freestanding Hf0.5Zr0.5O2 membrane with (011) faces and 8 cation layers, derived from the centrosymmetric Pbcn polymorph, indices based on a 4.9 × 5.7 × 5.2 Å unit cell, layered Hf/Zr ordering, 3 adsorbed H2O per face, 38 Å² surface cell by r2SCAN+rVV10 (remark: not checked against measurements; sensitive to the arrangement of H) → relaxation of the metal-layer spacing d_1,2 compared with the bulk crystal (first layer on the side with the higher vacuum energy level) -1.3 %, relaxation of the metal-layer spacing d_2,3 compared with the bulk crystal (first layer on the side with the higher vacuum energy level) 1.5 %, relaxation of the metal-layer spacing d_3,4 compared with the bulk crystal (first layer on the side with the higher vacuum energy level) 0.5 %, relaxation of the metal-layer spacing d_4,5 compared with the bulk crystal (first layer on the side with the higher vacuum energy level) -0.1 %, relaxation of the metal-layer spacing d_5,6 compared with the bulk crystal (first layer on the side with the higher vacuum energy level) 0.4 %, relaxation of the metal-layer spacing d_6,7 compared with the bulk crystal (first layer on the side with the higher vacuum energy level) 1.1 %